We ran r²SCAN+rVV10 on HfO₂:(Sc,W) in the polar Pca2₁ phase, on 12.5% and 6.25% of cation sites respectively (unstressed, one Hf₂₆Sc₄W₂O₆₄ SQS, uniform polarization inversion, polar → tetragonal → reversed polar) (remark: the tetragonal structure is distorted) and found that its average anion displacement relative to the cations is 0.549 angstrom and its effective charge of an anion over its travel is -1.93 e.

We ran r²SCAN+rVV10 on polar orthorhombic (Pca21) Hf₀.₅Zr₀.₅O₂ with Sn on 6.25% of the cation sites (Hf₁₅Zr₁₅Sn₂O₆₄ SQS (one configuration), (111) film strained biaxially by -2%, collective polarization reversal, o-t-o path) and found that its average anion displacement relative to the cations is 0.594 angstrom and its effective charge of an anion over its travel is -1.96 e.

When Pca2_1 ZrO₂:Mg with 3.12% Mg on the cation sublattice and 1.56% compensating plus 3.12% uncompensated V_O on the O sublattice (at zero stress, one Zr₃₁MgO₆₁ SQS realization, spatially uniform switching, roles of polar and spacer layers exchanged) is calculated with r²SCAN+rVV10, the average anion displacement relative to the cations is 0.511 angstrom and the effective charge of an anion over its travel is -2.04 e.

We ran r²SCAN+rVV10 on polar orthorhombic (Pca21) ZrO₂ with Ti on 12.5% of the cation sites ((111) thin film, in-plane biaxial strain +2%, one Zr₂₈Ti₄O₆₄ quasirandom supercell, homogeneous ferroelectric switching along the polar/spacer layer-exchange path) (remark: the polar phase is strongly distorted) and found that its average anion displacement relative to the cations is 0.388 angstrom and its effective charge of an anion over its travel is -1.92 e.